Computed values

With r2SCAN+U, we obtain for InNiBi2O6 in Pc a magnitude of the Ni spin magnetic moment with spin-orbit coupling of 1.69 μB.

Calculations on NpRb2F7 in C2/c with DFT (r2SCAN) yield a magnitude of the Np spin magnetic moment with spin-orbit coupling of 1.65 μB and a total spin mag. moment incl. SO coupling of 1.87 μB per formula unit.

Calculations on Ga5RuU in P4/mmm with DFT (r2SCAN) yield a magnitude of the U spin magnetic moment with spin-orbit coupling of 2.04 μB and a magnitude of the Ru spin magnetic moment with spin-orbit coupling of 0.14 μB.

With r2SCAN+U, we obtain for FeBiO3 in R3m a magnitude of the Fe spin magnetic moment with spin-orbit coupling of 3.88 μB.

Calculations on Ce3TlRb3S8 in R-3m with r2SCAN+rVV10 yield a magnitude of the Ce spin magnetic moment with spin-orbit coupling of 0.65 μB and a total spin mag. moment incl. SO coupling of 1.84 μB per formula unit.

With r2SCAN+U, we obtain for CuSn(PO4)2 in P21/m a magnitude of the Cu spin magnetic moment with spin-orbit coupling of 0.75 μB.

With DFT (r2SCAN), we obtain for Zr2NpLi2S6 in C2/m a magnitude of the Np spin magnetic moment with spin-orbit coupling of 3.29 μB.

With DFT (r2SCAN), we obtain for SnCoLa5 in P4/mmm a magnitude of the Co spin magnetic moment with spin-orbit coupling of 1.18 μB and a total spin mag. moment incl. SO coupling of 1.43 μB per formula unit.

With r2SCAN+rVV10, we obtain for GdLiRb2I6 in Fm-3m a magnitude of the Gd spin magnetic moment with spin-orbit coupling of 6.97 μB and a total spin mag. moment incl. SO coupling of 6.98 μB per formula unit.

Calculations on PtNi4Ta in F-43m with DFT (r2SCAN) yield a magnitude of the Ni spin magnetic moment with spin-orbit coupling of 0.29 μB and a total spin mag. moment incl. SO coupling of 0.96 μB per formula unit.

With DFT (r2SCAN), we obtain for PtNi4Zr in F-43m a magnitude of the Ni spin magnetic moment with spin-orbit coupling of 0.38 μB and a total spin mag. moment incl. SO coupling of 1.38 μB per formula unit.

With r2SCAN+rVV10, we obtain for PuRb2Br6 in Fm-3m a magnitude of the Pu spin magnetic moment with spin-orbit coupling of 3.80 μB.

Calculations on Pt6RhNi2La3 in R-3m with DFT (r2SCAN) yield a magnitude of the Ni spin magnetic moment with spin-orbit coupling of 0.52 μB.

Calculations on OsRb5O6 in C2/m with DFT (r2SCAN) yield a magnitude of the Os spin magnetic moment with spin-orbit coupling of 0.38 μB and a total spin mag. moment incl. SO coupling of 0.93 μB per formula unit.

Calculations on NpNiBiO6 in P-31c with r2SCAN+U yield a magnitude of the Ni spin magnetic moment with spin-orbit coupling of 1.66 μB.

With DFT (r2SCAN), we obtain for Sn3Pt2PdCe3 in P-62m a magnitude of the Ce spin magnetic moment with spin-orbit coupling of 0.94 μB and a total spin mag. moment incl. SO coupling of 3.21 μB per formula unit.